r2SCAN on HSE06 geometries gives a Ca–F defect pair (Ca_{Zr}–F_{O}) in m-zirconia (charge 0, spin 1/2, on the O site with 3 Zr at a mean 2.09 Å, about C1 symmetry, nucleus: Zr with 7 O at 2.05 to 2.27 Å, 3.24 Å from the atom with the most spin) (remark: this charge is never the stable one) a ⁹¹Zr nuclear quadrupole coupling constant (NQCC) of -23.6 MHz and a Voronoi atomic spin population ρ of -0.003 electrons. r2SCAN on HSE06 geometries predicts that a F–La defect pair (F_{O}–La_{Zr}) in HZO (HfZrO4) in Pc (polar orthorhombic phase, Hf and Zr in alternate (001) planes, charge -1, spin 1/2, on the O site with 1 Hf and 2 Zr at a mean 2.11 Å, about C1 symmetry, nucleus: Zr with 6 O at 2.11 to 2.42 Å and 1 F at 2.17 Å, with the most spin) (remark: not checked against measurements; this charge is never the stable one) has a ⁹¹Zr nuclear quadrupole coupling constant (NQCC) of 20.5 MHz.